nitrided SiO2 on the (0001) and (000-1) faces of 4H-SiC, Si atom (bonded to 4 C at 1.87 to 1.96 Å; 2.5 Å from the defect's centre; 0.7 Å into the 4H-SiC from the interface at the Si face (0001) of 4H-SiC) at interstitial H (charge +1; 1.1 Å into the amorphous SiO2 from the interface at the Si face (0001) of 4H-SiC) in a stack; HSE06 ΔSCF (remark: atoms' shifts narrowly missed their lab check; one small model of the interface; the frozen core made Si's shifts 12% too large in test molecules); ΔEB(Si 2p) relative to the same atom in the defect-free system: 0.67 eV
4-atom copper cluster adsorbed on the hydrogen-passivated 4H-SiC(0001) surface (one H per outermost Si), lowest form found, unreacted with the surface; DFT (PBEsol) (remark: the same calculation in r2SCAN+rVV10 missed its lab check; rests on an intact structure that is metastable against reacting with the surface); binding energy per atom relative to isolated adatoms (positive = bound): 1.02 eV; single-atom removal energy, referenced to an isolated adatom on the surface: 1.66 eV
Ga2O3 in the amorphous state, O atom (bonded to 3 Ga; 3.81 Å from the defect) at interstitial H (charge -1; as a hydroxyl; nearest metals Ga at 2.5 Å, Ga at 2.5 Å, Ga at 2.7 Å, Ga at 2.9 Å and Ga at 3.1 Å); HSE06 on r2SCAN geometries (remark: such values missed their lab check; a learned potential made the glass; metals trap two of the electrons); nuclear quadrupole coupling constant C_Q of ¹⁷O: 5.80 MHz
clean Mo(110), band of the symmetric C-H stretch of CH3 bonded to Si (one mode per cell) at the reacting site before the step Cl* + SiMe3* → SiMe3Cl (earlier: SiMe3Cl dissociates at its bond to Cl), 1.1 nm² cell; DFT (PBEsol); mean internuclear distance r of the bonds taking part in the stretch: 1.105 Å
Ti5Si3 in P63/mcm, interstitial B, most stable site, B next to 6 Ti, B taken from B2H6 with release of H2; r2SCAN meta-GGA (remark: not checked against measurements); dissolution energy neglecting zero-point vibrations: -0.94 eV; dissolution energy including zero-point vibrational energy: -1.28 eV
ordered Hf0.5Zr0.5O2 in #7, W–F defect pair (W(Hf)–F(O)), polar orthorhombic phase, Hf and Zr in alternate (001) planes, charge +1, spin 1, on the O site with 2 Hf and 1 Zr at a mean 2.11 Å, about C1 symmetry, nucleus: Zr with 7 O at 2.03 to 2.29 Å, 3.38 Å from the atom with the most spin; DD-PBE0 on HSE06 geometries; net spin within the atom's Voronoi cell: 0.005 electrons
HfSiO4 (hafnium orthosilicate) in #141, H–La defect pair (H(i)–La(Hf)), in its lowest form at each charge; HSEsol (remark: not checked against measurements); ε(+2/+1) − Ev: 0.13 eV; pressure coefficient of the (+2/+1) charge transition level with respect to the valence band edge: -7 meV/GPa; pressure coefficient of EC − ε(+2/+1): 30 meV/GPa
m-HfO2(-111) surface, modified from bare by replacing O with 2 Cl (0.8 nm⁻²), recoil ejection of HfCl from the surface, kick along the outward normal to the group HfCl as a whole with ligands that it shared with its neighbours, which has 6 Hf-O and 1 Cl-Hf bonds to the surface and whose Hf lies 2.45 Å below the highest atom, 1.31 nm² cell at 0 K; r2SCAN+rVV10 on r2SCAN geometries (remark: not checked against measurements); single-point removal energy of neutral HfCl with no geometry optimization: 22.20 eV
alpha-Al2O3 in R-3c, Ta on Al's site, neutral, 2 unpaired electrons, 1e20 defects/cm³, 300 K, relaxation-time approximation; HSE06 (partly with r2SCAN force constants) + T-matrix and Boltzmann transport (remark: the same calculation in r2SCAN missed its lab check; leaves out scattering by the defect's spin or reorientation; may not be converged in the phonon mesh; the force constants are rough); frequency below which phonons contribute 50% of κL: 5.4 THz; Λph at 50% cumulative κph: 25 nm
reaction Ru(EtCp)2* → Ru(EtCp)* + (EtCp)* on Ru(10-15) precovered with 11.8 H per nm², 1.69 nm² cell; harmonic transition-state theory on RPBE//rev-vdW-DF2 (remark: may be too fast, as any rise to the separated fragments isn't counted); log10 of the unblocked reaction probability per gas-surface encounter at 300 °C (no blocking by the layer): -23.4
GaN (gallium(III) nitride), vacancy–Cd defect pair (v(Ga)–Cd(Ga)), net spin 3 μB at charge -1 and 2 μB at charge -2; HISS (remark: the spin is unsure; the pair isn't bound at some charges; such values missed their lab check); PL FWHM (0 K, electron capture, initial charge -1): 0.44 eV; free-to-bound emission linewidth at 0 K (hole capture in charge state -2): 0.42 eV
Al2O3 on In3GaZn2O8 (both amorphous), In atom (bonded to 5 O at 2.03 to 2.25 Å; 3.2 Å from the defect's centre; 5.1 Å into the amorphous In3GaZn2O8 from the interface) at an O vacancy with added 2 H (charge +4; 2.3 Å into the amorphous In3GaZn2O8 from the interface) in a stack; HSE06 hybrid DFT (remark: one small model of the interface; includes a wider rearrangement of the stack; an unsure alignment; the passivant doesn't stay bonded at the defect; the defect has rebonded away from its first site); ground-state intrinsic atomic orbital (IAO) charge on the indium atom: 1.20 e